DFT results

[DFT (LDA)] FePd2Co2Pt4 [Cm]: electronic DOS in a window of about ±0.2 eV centered on the Fermi energy = 1.079 states/eV per atom, DOS spin polarization near E_F = -40.94 %, largest on-site spin moment = 2.988 μ_B
[DFT-PBEsol] LaB6 [Pm-3m]: electronic DOS in a window of about ±0.2 eV centered on the Fermi energy = 0.128 states/eV per atom, G_Hill = 134.1 GPa, VRH-averaged elastic modulus E = 322.5 GPa, single-crystal elastic constant C11 = 489.5 GPa, single-crystal elastic constant C12 = 26.37 GPa, single-crystal elastic constant C44 = 91.46 GPa [expt.: Young's modulus = 478.56 GPa (293 K), C11 = 453.3 GPa (single crystal, 300 K, sound velocity), C12 = 18 GPa (single crystal, 200 K, ultrasonic), C44 = 84 GPa (single crystal, 200 K, ultrasonic)]
[WC] Pt3S3TeSe2 [Cm], -1.6% (001) biaxial strain: electronic DOS in a window of about ±0.2 eV centered on the Fermi energy = 0.211 states/eV per atom
[AM05] Ti5Mo4Co [P4/mmm]: electronic DOS in a window of about ±0.2 eV centered on the Fermi energy = 1.386 states/eV per atom, DOS spin polarization near E_F = -1.59 %, largest on-site spin moment = 0.497 μ_B
[DFT-PBEsol] TaW2B4 [Immm], +3.38% shear strain between [100] and [010]: electronic DOS in a window of about ±0.2 eV centered on the Fermi energy = 0.309 states/eV per atom, energy relative to the unstrained structure = 9.290 meV per atom, shear component of the stress tensor = 9.024 GPa
[vdW-DF-C09] MnRhZn6 [Fm-3m]: electronic DOS in a window of about ±0.2 eV centered on the Fermi energy = 0.489 states/eV per atom, DOS spin polarization near E_F = -6.89 %, largest on-site spin moment = 2.611 μ_B
[DFT-PBEsol] MnRu2Zn [Fm-3m] (remark: not the ground state): electronic DOS in a window of about ±0.2 eV centered on the Fermi energy = 1.158 states/eV per atom, Fermi velocity averaged over the Fermi surface = 2.699 10⁵ m/s, DOS spin polarization near E_F = 21.15 %, G_Hill = 74.59 GPa, VRH-averaged elastic modulus E = 202.4 GPa, single-crystal elastic constant C11 = 269.9 GPa
[DFT (r2SCAN)] Mn2B2Sn [Cmmm]: electronic DOS in a window of about ±0.2 eV centered on the Fermi energy = 0.728 states/eV per atom, DOS spin polarization near E_F = -43.18 %, largest on-site spin moment = 2.199 μ_B
[LAK] Cu7AuIn [Imm2]: electronic DOS in a window of about ±0.2 eV centered on the Fermi energy = 0.279 states/eV per atom
[hybrid DFT (HSE06)] La4GeSi3 [Pmm2], +1.5% (001) biaxial strain, out-of-plane dimension fixed: electronic DOS in a window of about ±0.2 eV centered on the Fermi energy = 0.665 states/eV per atom, energy relative to the unstrained structure = 6.305 meV per atom, mean biaxial stress (tension positive) = 2.574 GPa
[hybrid DFT (HSE06)] VPt [P4/nmm]: electronic DOS in a window of about ±0.2 eV centered on the Fermi energy = 0.440 states/eV per atom, Fermi velocity averaged over the Fermi surface = 6.441 10⁵ m/s
[DFT (r2SCAN)] Tl2NbBr4I2 [I4/mmm]: electronic DOS in a window of about ±0.2 eV centered on the Fermi energy = 0.938 states/eV per atom
[DFT-PBEsol] hexagonal Tb2O3, +2% (0001) biaxial strain, out-of-plane dimension fixed (remark: doubtful: the cells may be in different spin or electronic states, so their differences needn't come from the stated change): electronic DOS in a window of about ±0.2 eV centered on the Fermi energy = 2.471 states/eV per atom, energy relative to the unstrained structure = 8.203 meV per atom
[DFT-PBEsol] Ir7Hg [Fm-3m], -1.5% (111) biaxial strain: electronic DOS in a window of about ±0.2 eV centered on the Fermi energy = 1.016 states/eV per atom, energy relative to the unstrained structure = 14.67 meV per atom, mean biaxial stress (tension positive) = -11.03 GPa
[DFT-PBEsol] RhCo3Ni2 [Amm2]: electronic DOS in a window of about ±0.2 eV centered on the Fermi energy = 0.999 states/eV per atom, DOS spin polarization near E_F = -47.38 %, G_Hill = 110.6 GPa, VRH-averaged elastic modulus E = 287.6 GPa, largest on-site spin moment = 1.802 μ_B, Voigt-Reuss-Hill Poisson ratio ν_VRH = 0.300
[hybrid DFT (HSE06)] Ti2MnIr2PdAl2 [P-4m2], +2.4% biaxial strain in the (001) plane: electronic DOS in a window of about ±0.2 eV centered on the Fermi energy = 0.206 states/eV per atom